Computed values

GaCo$_{2}$LiO$_{4}$ [#12], (001) in-plane biaxial strain of +3%, no out-of-plane cell relaxation; PBEsol; strain energy: 14.15 meV per atom; average in-plane stress (σ$_{xx}$ + σ$_{yy}$)/2 (tensile > 0): 7.579 GPa
manganese monotelluride (MnTe) [#63], under biaxial strain of +4.5% in the (001) plane; PBEsol; DOS near E$_{F}$ (about ±0.4 eV): 0.613 states/eV per atom; largest on-site spin moment: 3.726 μ_B; strain energy: 22.07 meV per atom; average in-plane stress (σ$_{xx}$ + σ$_{yy}$)/2 (tensile > 0): 3.795 GPa; vs measured: unstrained MnTe (NiAs type, P63/mmc): ordered moment 5 μB (for Mn)